{"compound": "Sc(MeCp)3 adsorbed on α-cristobalite SiO2(101) with 4.9 single silanols per nm²", "system": "coverage 0.61 per nm², intact", "method": "r2SCAN+rVV10", "remark": "partly dissociated, with a bond stretched by over 18%", "shortest bond length between an Sc atom of the adsorbate and an O atom of the surface [Å]": 2.38, "largest change in scandium-carbon bond length on adsorption [Å]": 1.218, "largest change in d(C–C) from the free to the adsorbed molecule [Å]": 0.012}